tetragonal CoPt9Rh2 [P4/mmm, #123] by DFT-r2SCAN → G-modulus 87.3 GPa, elastic modulus (E) 235 GPa, transverse contraction ratio 0.35, volumetric mass density 18.9 g/cm^3, bulk modulus B 256 GPa, universal anisotropy factor A_U 0.22